DFT results

| compound | case | functional | remark | result |
|---|---|---|---|---|
| N2 adsorbate on the clean (0001) surface of cobalt | undissociated, 1.19 molecules/nm² | rev-vdW-DF2 | - | shortest bond from adsorbate N to surface Co 1.81 Å |
| SiH3N(C(CH3)(NCH3))(CH3) adsorbed on a cobalt/silicon-terminated CoSi(100) slab | - | rev-vdW-DF2 | some starts fell apart, so it may be short-lived | shortest N–Co bond length between adsorbate and surface 1.95 Å; shortest N–Si bond length between adsorbate and surface 2.02 Å; shortest Si–Co bond length between adsorbate and surface 2.18 Å; minimum Si-Si bond length between adsorbate and surface 2.74 Å; shortest H–Co bond length between adsorbate and surface 1.52 Å; longest intra-adsorbate C-N bond length 1.49 Å |
| N2 adsorbed on bare CoSi2(111), ending in a Si-Co-Si trilayer | coverage 0.91 per nm², intact | rev-vdW-DF2 | - | shortest bond from adsorbate N to surface Co 1.81 Å |